Simulation summary

Q: What does r2SCAN give for polar orthorhombic (Pca21) HfO2 with Y on 6.25% of the cation sites and compensating vacancies on 1.56% of the O sites, with the dopants filling adjacent cation planes in turn, normal to the polar phase's b axis (stress-free, Hf30Y2O63 cell, uniform polarization reversal with the polar and spacer layers swapping roles) (remark: not checked against measurements; another path to the same state is lower)?
A: The polarization reversal barrier is 73.9 meV per formula unit.